Simulation summary

Crystal  Symmetry  Functional  Surface energy [J/m²]
(001)-oriented AlZn2AgSe4 surface  I-42m  DFT (r2SCAN)  0.46